Computed values

Formula & Symmetry & System & Functional & Electron effective mass m* [mₑ] & observed \\
\hline
rhombohedral LuLiCs$_{2}$Cl$_{6}$ & R-3m & +2.4% [11-20] uniaxial strain & LDA & 1.18 & - \\
wurtzite GaP & - & -0.8% biaxial strain parallel to (10-10) & PBE & 0.18 & GaP (F-43m): electron mass = 0.254 m_e (n-type, cyclotron mass, B along [100], pulsed-field cyclotron resonance) \\
orthorhombic AlGaB$_{2}$N$_{4}$ & Pmm2 & - & rev-vdW-DF2 & 0.52 & - \\
AlBN2 & Pmm2 & at 1 GPa & GLLB-SC & 0.49 & - \\